r2SCAN, with a whole hole gives NaCuO2 (C2/m) (element: O, hole: whole) a position of the first maximum in the first derivative of the full-core-hole O K-edge XAS spectrum of 528.5 eV, an O K-edge first-peak energy with a full core hole of 528.98 eV, an O K-edge XANES first-peak cross section (full core hole) of 1.013 Mb and a photon energy of the most intense O 1s NEXAFS resonance with a full core hole of 529.0 eV.

r2SCAN, with a whole hole predicts that BaAgO2 (P4/mmm) (element: O, hole: whole) has a position of the first maximum in the first derivative of the full-core-hole O K-edge XAS spectrum of 527.6 eV, an O K-edge first-peak energy with a full core hole of 529.2 eV, an O K-edge XANES first-peak cross section (full core hole) of 0.356 Mb and a photon energy of the most intense O 1s NEXAFS resonance with a full core hole of 535.9 eV.

r2SCAN, with a whole hole predicts that calcite-type AlBO3 (R-3c) (element: O, hole: whole) has a position of the first maximum in the first derivative of the full-core-hole O K-edge XAS spectrum of 535.3 eV, an O K-edge first-peak energy with a full core hole of 535.7 eV, an O K-edge XANES first-peak cross section (full core hole) of 0.595 Mb and a photon energy of the most intense O 1s NEXAFS resonance with a full core hole of 542.3 eV.

r2SCAN, with a whole hole predicts that SrO3 (Aea2) (element: O, hole: whole) has a position of the first maximum in the first derivative of the full-core-hole O K-edge XAS spectrum of 531.1 eV, an O K-edge first-peak energy with a full core hole of 531.5 eV, an O K-edge XANES first-peak cross section (full core hole) of 2.571 Mb and a photon energy of the most intense O 1s NEXAFS resonance with a full core hole of 531.5 eV.

r2SCAN, with a whole hole predicts that tetragonal BaWO4 (element: O, hole: whole) has a position of the first maximum in the first derivative of the full-core-hole O K-edge XAS spectrum of 531.8 eV, an O K-edge first-peak energy with a full core hole of 532.2 eV, an O K-edge XANES first-peak cross section (full core hole) of 1.495 Mb and a photon energy of the most intense O 1s NEXAFS resonance with a full core hole of 532.2 eV.

r2SCAN, with a whole hole gives BaSrZr2O6 (I4mm) (element: O, hole: whole) a position of the first maximum in the first derivative of the full-core-hole O K-edge XAS spectrum of 532.4 eV, an O K-edge first-peak energy with a full core hole of 532.8 eV, an O K-edge XANES first-peak cross section (full core hole) of 1.257 Mb and a photon energy of the most intense O 1s NEXAFS resonance with a full core hole of 532.8 eV.

r2SCAN, with a whole hole predicts that DyVO4 (I41/amd) (element: O, hole: whole) has a position of the first maximum in the first derivative of the full-core-hole O K-edge XAS spectrum of 530.5 eV, an O K-edge first-peak energy with a full core hole of 530.9 eV, an O K-edge XANES first-peak cross section (full core hole) of 0.921 Mb and a photon energy of the most intense O 1s NEXAFS resonance with a full core hole of 532.3 eV.

r2SCAN, with a whole hole gives LiAsF6·3H2O (P63mc) (element: O, hole: whole) a position of the first maximum in the first derivative of the full-core-hole O K-edge XAS spectrum of 536.0 eV, an O K-edge first-peak energy with a full core hole of 537.4 eV, an O K-edge XANES first-peak cross section (full core hole) of 3.109 Mb and a photon energy of the most intense O 1s NEXAFS resonance with a full core hole of 537.4 eV.